Cs6KCaV2SbO8 in P6_3/mmc | DFT (r2SCAN) | total magnetic moment per atom 0.0 Bohr magnetons per atom
YTcSi2 in Cmcm | DFT (r2SCAN) | ρ 5.52 g/cm³ | cohesive energy 5.46 eV per atom | density of states at the Fermi energy 0.55 per eV per atom
inverse trirutile Cr2WO6 in P42/mnm | r²SCAN+U | total magnetic moment per atom 0.0 Bohr magnetons per atom
Mo3NiGe3Si in R3, (0001) surface plane, NM calculation | DFT (r2SCAN) | specific surface energy 1.8 J/m2
CdGaON in Pca2_1 | hybrid DFT (HSE06) | ΔH_f -0.8 eV per atom
MgAlV4O8 in F-43m | DFT (r2SCAN) | mean atomic volume 10 Å^3/atom
Cd3O2S in Cc, neutral cadmium monovacancy (V_Cd) | DFT (r2SCAN) | change in net magnetic moment per vacancy 0.03 Bohr magnetons
AlTiAsO6 in P321 | hybrid DFT (HSE06) | calculated minimum direct energy gap 4.22 eV | calculated energy gap including spin-orbit interaction 4.05 eV | ρ 4.88 g/cm³ | energy relative to competing phases 53 meV per atom
HgNi15TiSi7O32 in Cm | r²SCAN+U | bulk modulus 204 GPa
TaRu7 in P-6m2 | DFT (r2SCAN) | elongation of the equilibrium crystal habit 1 | equilibrium crystal shape (ECS) flatness 1.04 | percentage area of the main crystallographic form in the equilibrium habit 33 % | weighted surface energy of the Wulff shape 2.89 J/m2 | formation energy of a 5-nanometer particle 0.222 eV per atom | Wulff shape sphericity Ψ 0.96
Hg10GeTcTe4S8 in P1 | r²SCAN+rVV10 | total magnetic moment per atom 0.0 Bohr magnetons per atom
MnCoSb2 in P-3m1 | DFT (r2SCAN) | maximum local magnetic moment 3.80 Bohr magnetons | saturation magnetisation μ_0M_s 0.67 T | unsigned degree of spin polarisation at E_F 41 % | lowest energy among non-FM spin configurations, referenced to FM 51 meV per magnetic atom
PbCd2S3 in Pmn2_1 | r²SCAN+rVV10 | calculated electronic band gap 2.1 eV
AuP5O13 in Cc, gold monovacancy (V_Au) | the study of a defect (r²SCAN+rVV10, against HSE06's band edges) | defect formation energy for a midgap Fermi level, minimized over the allowed atomic chemical potentials -0.85 eV
La3TaO7 in Pnma, interstitial H | the study of a defect (r²SCAN, against HSE06's band edges) | defect formation energy for a midgap Fermi level, minimized over the allowed atomic chemical potentials 0.50 eV
SiBAsO6 in C2 | DFT (r2SCAN) | ΔH_f -2.2 eV per atom
Sc2HfN in R-3m, (10-17) surface plane | DFT (r2SCAN) | specific surface energy 1.4 J/m2
LiBiO2 in Ibam | r²SCAN+rVV10 | exfoliation energy (E_exf) 30.0 meV/Å^2
CuO in P42/m | r²SCAN+U | total magnetic moment per atom 0.0 Bohr magnetons per atom
SrBi2O4 in P4_2/mbc | r²SCAN+rVV10 | mean atomic volume 21 Å^3/atom
Sr11P6O2 in P-4m2 | hybrid DFT (HSE06) | calculated electronic band gap 1.6 eV
α-germanium(II) sulfide | HSE06+D3 | ΔH_f -0.3 eV per atom [measured: formation enthalpy -69 kJ/mol (298 K)]
Mg2CdSb2 in Ibca | hybrid DFT (HSE06) | calculated electronic band gap 1.0 eV
Ru2AlSi2 in P-3m1 | DFT (r2SCAN) | mean atomic volume 14 Å^3/atom